A strontium dopant on a scandium site (SrSc) in double perovskite Ba2ScNbO6 (space group Fm-3m, no. 225) (on 1 of 4 sublattice sites) was studied in PBEsol, where its lattice constant a equals 8.298 Å, its mean distance from the doped site to its 6 nearest neighbours equals 2.312 Å and its change in volume per atom equals 4.093 %.